DFT results

According to r2SCAN+D3(BJ)-ATM+SOC, a substitutional N impurity at the S site (N_S) (site 4 of 7) in NbW3S7Te in P3m1 (substituted fraction x = 1/21) (remark: doubtful: it includes the strain energy of another functional's geometry) has a substitution energy of 1.82 eV. According to hybrid DFT (HSE06), a substitutional Te impurity at the Si site (Te_Si) in γ-magnesium orthosilicate (substituted fraction x = 1/8) (remark: doubtful: it includes the strain energy of another functional's geometry) has a substitution energy of 7.70 eV. At the r2SCAN+D3(BJ) level, Ga2SeS in P-3m1 shows an average volume per atom of 23.0 Å3/atom. At the DFT-LDA level, a neutral Sn-on-Ir antisite (site 2 of 3) in Sc2Ir3Sn2 in R3m (28-atom cell, from the pure elements) (remark: doubtful: it includes the strain energy of another functional's geometry) shows a ΔEf of 2.10 eV. At the DFT (r2SCAN) level, a substitutional Si impurity at the Ge site (Si_Ge) (3-fold site) in La3Co2Ge4 in C2/m (substituted fraction x = 1/12) shows a substitution energy of -0.10 eV. At the r2SCAN+SOC level, a neutral Ta-on-vanadium antisite (Ta_V) in TaVAl in Imma (vs. pure elements, 36 atoms/cell) (remark: doubtful: it includes the strain energy of another functional's geometry) shows a ΔEf of 0.47 eV. According to rev-vdW-DF2, Sn8Te5S3 in Cm has an average volume per atom of 29.9 Å3/atom. At the DFT (r2SCAN) level, YAgTiS4 in Imma shows a median photon energy of the optical transitions of 2.574 eV.